First-principles data

C3F6 (P-1), under 4 GPa pressure by DFT-LDA -> calculated smallest direct gap 4.782 eV
Cd3BeS4 (I-42m), uniaxially strained by +2% along [110] by r2SCAN meta-GGA -> volume 22.2 Å³ per atom
Sn2TiIn3O6 (C2/m), C2/m ordering, 67% unlike pairs by vdW-DF2 -> magnetic moment 0.07 μB per atom
Pu4BiPb3 (Pm-3m) by PET-OMat-S (machine-learned potential) (remark: not the ground state; without LO-TO splitting) -> highest zone-center phonon 105 cm⁻¹
Ni4Ru5Nb3 (Pmmm), -1% biaxial strain parallel to (100) by r2SCAN meta-GGA -> lattice constant a 3.839 Å, lattice constant b 3.792 Å, lattice constant c 10.97 Å, density 10.60 g/cm³, mean distance to the nearest neighbour 2.626 Å, shortest distance from Nb to its first shell of neighbours 2.611 Å
W3S2Se4 (P3m1) by rev-vdW-DF2 (remark: doubtful) -> hole mass (harmonic mean over directions) 0.930 m_e
OsLiCl6 (R-3) by HSE06 hybrid DFT -> magnetic moment 0.38 μB per atom
Bi2GaZr2Hf4 (Amm2) by HSE06 hybrid DFT -> formation energy -0.46 eV per atom
Sn3NiAg2La3 (P-62m) by DFT (PBEsol) -> lowest optical phonon at the zone centre (negative if imaginary) 74.63 cm⁻¹
CdPb2S3 (I4/mmm) by HSE06 hybrid DFT -> lattice constant a 4.168 Å, lattice constant c 17.28 Å, density 6.894 g/cm³, mean distance to the nearest neighbour 2.667 Å, shortest distance from S to its first shell of neighbours 2.586 Å, longest distance from S to its first shell of neighbours 3.304 Å
Al3Cu2Y (P6/mmm) by DFT (PBEsol) -> lowest optical phonon at the zone centre (negative if imaginary) 123.9 cm⁻¹
PtTaSe4 (P-3m1), P-3m1 ordering, 0% unlike pairs by rev-vdW-DF2 -> density of states within about 0.4 eV of the Fermi level 0.344 states/eV per atom